{"formula": "hexagonal SnNb3S6", "sg": "P63/mcm, hexagonal", "xc": "DFT (r2SCAN)", "imaginary part of the dielectric constant due to interband transitions at 0.5 eV": 6.6, "imaginary part of the dielectric constant due to interband transitions at 0.75 eV": 4.3, "imaginary part of the dielectric constant due to interband transitions at 1 eV": 1.5, "imaginary part of the dielectric constant due to interband transitions at 1.25 eV": 0.64, "imaginary part of the dielectric constant due to interband transitions at 1.5 eV": 1.1, "imaginary part of the dielectric constant due to interband transitions at 2 eV": 8.6}